Simulation summary

When monoclinic ordered Ba0.5Ca0.5CoO4 (C2) is calculated with DFT-PBEsol, the volume is 13 Å³/atom.